HSE06 hybrid DFT predicts that GaAlNAs in R3m, no. 160 (strained +2.4% in shear between [0001] and [112̄0]) has a computed band gap of 0.00 eV.
r2SCAN50 predicts that InGa5As3Sb3 in P3m1 (+2.4% biaxial strain in the (0001) plane) has a computed band gap of 2.18 eV.
DFT-LDA predicts that AgHBrI in Pm, no. 6 has a computed band gap of 0.38 eV.
DFT-LDA predicts that SrAu₅ in F4̄3m, no. 216 has a computed band gap of 0.00 eV.
HSE06 hybrid DFT predicts that BiSb₃Ge₂O₁₀ in P1, no. 1 has a computed band gap of 3.84 eV.
PBE0 predicts that Mg3BN3 in P4/mmm (+2.4% shear strain between [110] and [001]) has a computed band gap of 1.99 eV.
HSE12s+SOC predicts that Ta₃Ru in P4/mmm, no. 123 has a computed band gap of 0.00 eV.
r2SCAN+D3(BJ)-ATM predicts that Cs₂RbIrH₆ in Fm3̄m, no. 225 has a computed band gap of 3.25 eV.